PBEsol run on HfO₂(1̄11) (monoclinic, hydroxylated, terminal OH 2.3/nm², bridging OH 2.3/nm²), band of the rock of CH3 bonded to S (2 modes per cell) at the reacting site after the step OH* + MeSO3H → O3SMe* + H2O, supercell cross-section 1.3 nm² (remark: such values missed their lab check in r2SCAN+rVV10; the product may have lower forms) finished: intensity-weighted band center in the harmonic approximation = 933 cm^-1